Calculations on Be3 Ru4 Si1 (space group P4/mmm, No. 123) with DFT (r2SCAN) yield a magnetic moment per atom of 0.00 μB per atom.

With DFT (r2SCAN), we obtain for Ba1 C6 (space group P63/mmc, No. 194) a magnetic moment per atom of 0.00 μB per atom.